{"formula": "CaTaN2", "sg": "R-3m", "case": "(10-10) surface, 5.4 Å film", "xc": "DFT-PBEsol", "work function [eV]": 3.7}
{"formula": "Fe2Pt3", "sg": "Fdd2", "case": "(100) surface, 6.9 Å film", "xc": "hybrid DFT (HSE06)", "work function [eV]": 5.1}
{"formula": "ordered W0.5Mo0.5", "case": "(100) slab, t ≈ 8 Å, outermost Mo atoms replaced with Ta", "xc": "DFT (r2SCAN)", "work function [eV]": 4.1}
{"formula": "MgFeIr2(110)", "sg": "Fm-3m, #225", "case": "8.5 Å thick film", "xc": "DFT-PBEsol", "work function [eV]": 4.6}
{"formula": "La3Zn2Al(110)", "sg": "P4/mmm, #123", "case": "10.4 Å thick film", "xc": "r2SCAN+SOC", "work function [eV]": 2.9}
{"formula": "YbAuIn(10-10)", "sg": "P-62m, #189", "case": "13.5 Å thick film", "xc": "DFT (r2SCAN)", "work function [eV]": 3.3}
{"formula": "Ag4Cu5(001)", "sg": "P-1, #2", "case": "17.5 Å thick film", "xc": "DFT (r2SCAN)", "work function [eV]": 4.1}
{"formula": "TiRhCuSn(110)", "sg": "F-43m, #216", "case": "8.8 Å thick film", "xc": "TM", "work function [eV]": 4.4}